Computed values

- 3R-CuScO2: r2SCAN+U mean linear thermal expansion at 300 K in the full quasi-harmonic approximation by r2SCAN+U 4.1 10⁻⁶/K, share of the positive part of the expansion at 300 K that modes with a negative Grüneisen parameter cancel, by r2SCAN+U 31 %, lowest thermal expansion in any direction at 300 K by r2SCAN+U 0.1 10⁻⁶/K, highest thermal expansion in any direction at 300 K by r2SCAN+U 5.9 10⁻⁶/K